- thermally activated ALD of Mo on molybdenum (110) with a MoO$_{2}$(2,4-pentanedionate)2 half-cycle followed by the Si$_{2}$H$_{6}$ half-cycle, doses: 10 Pa for 2 s then 100 Pa for 10 s, with 5 s purges, acac: acetylacetonate: a mean-field microkinetic model on optB88-vdW//rev-vdW-DF2 (worse than guessing on published processes) (remark: this model missed its lab check; the model has no sink for the precursor's carbon, so any that stays limits growth; no growth of Mo, with solid SiO2 favoured; that may be false, as this functional puts deposition too far uphill; not yet steady) net areal density of Mo atoms added per cycle at 400 °C 0.0051 atoms/nm²